Compound, Symmetry, Case, Theory, Remark, Result
cubic In₂O₃, -, "Te substituting for O, net spin 1 μB at charge +3 and 0 μB at charge +2, in a metastable form at charge +2", HISS, it has rearranged away from the named sites; one charge is never the lowest (negative U), mass-weighted displacement ΔQ between the charge states (+3/+2) 5.40 amu^½ Å; largest displacement of an atom between the charge states (+3/+2) 0.43 Å
alpha-Al2O3, R-3c, "interstitial Al, net spin 0 μB at charge +1 and 1 μB at charge 0, in a metastable form at charge +1", DFT (r2SCAN), -, mass-weighted displacement ΔQ between the charge states (+1/0) 2.83 amu^½ Å; largest displacement of an atom between the charge states (+1/0) 0.44 Å
α-quartz O₂Si, -, "P substituting for Si neighboring a Si vacancy, net spin 1 μB at charge -2 and 0 μB at charge -3, in a metastable form at charge -3", HISS, one charge is never the lowest (negative U); an unsure charge correction, mass-weighted displacement ΔQ between the charge states (-2/-3) 6.24 amu^½ Å; largest displacement of an atom between the charge states (-2/-3) 0.83 Å
Si, -, "substitutional As neighboring substitutional Sb, net spin 0 μB at charge +2 and 1 μB at charge +1", hybrid DFT (HSE06), the pair isn't bound at some charges, mass-weighted displacement ΔQ between the charge states (+2/+1) 1.19 amu^½ Å; largest displacement of an atom between the charge states (+2/+1) 0.08 Å
zinc-blende InP, F-43m, "Pt on In's site, net spin 3 μB at charge 0 and 2 μB at charge -1", DFT (r2SCAN), the spin is unsure, mass-weighted displacement ΔQ between the charge states (0/-1) 3.11 amu^½ Å; largest displacement of an atom between the charge states (0/-1) 0.13 Å
monoclinic HfO₂, -, "C substituting for O neighboring Sn substituting for Hf, on the O site with 4 Hf neighbours at a mean 2.20 Å, net spin 2 μB at charge 0 and 1 μB at charge -1, in a metastable form at charge 0", HISS, one charge is never the lowest (negative U), mass-weighted displacement ΔQ between the charge states (0/-1) 2.67 amu^½ Å; largest displacement of an atom between the charge states (0/-1) 0.11 Å
AlN, -, "C substituting for Al, net spin 0 μB at charge -1 and 1 μB at charge -2, in a metastable form at charge -1", HISS, it has rearranged away from the named sites; one charge is never the lowest (negative U), mass-weighted displacement ΔQ between the charge states (-1/-2) 4.81 amu^½ Å; largest displacement of an atom between the charge states (-1/-2) 0.93 Å
zinc-blende GaAs, F-43m, "Te on As's site next to a vacancy of Ga, net spin 2 μB at charge 0 and 1 μB at charge -1", DFT (r2SCAN), depends on the cell's size, mass-weighted displacement ΔQ between the charge states (0/-1) 2.13 amu^½ Å; largest displacement of an atom between the charge states (0/-1) 0.09 Å
h-BN, #194, "Mg substituting for B, net spin 1 μB at charge 0 and 0 μB at charge -1", DFT (r2SCAN), it has rearranged away from the named sites, mass-weighted displacement ΔQ between the charge states (0/-1) 2.37 amu^½ Å; largest displacement of an atom between the charge states (0/-1) 0.41 Å
wurtzite GaN, P63mc, "Al on Ga's site next to P on N's site, net spin 1 μB at charge +1 and 0 μB at charge 0", HISS, the pair isn't bound at some charges, mass-weighted displacement ΔQ between the charge states (+1/0) 1.41 amu^½ Å; largest displacement of an atom between the charge states (+1/0) 0.10 Å
near-interface Si_Ga in an a-Al₂O₃/a-InGaZnO₄ stack, -, "0.3 Å into the amorphous InGaZnO4 from interface 2, at a site bonded to 5 O", hybrid DFT (HSE06), one site in one model; involves a charge at which the stack's own anions bond to each other; not converged with the cell's size; an unsure charge correction; this method missed its lab check; includes rebonding, mass-weighted displacement ΔQ between the charge states (+3/+1) 20.6 amu^½ Å
MgO, -, "Tc substituting for Mg, net spin 2 μB at charge +1 and 1 μB at charge 0", DFT (r2SCAN), -, mass-weighted displacement ΔQ between the charge states (+1/0) 1.05 amu^½ Å; largest displacement of an atom between the charge states (+1/0) 0.10 Å